First-principles data

| compound | symmetry | theory | density of states within about 0.4 eV of the Fermi level [states/eV per atom] |
|---|---|---|---|
| Mo3TaCo12 | R-3m | LDA (VWN) | 0.904 |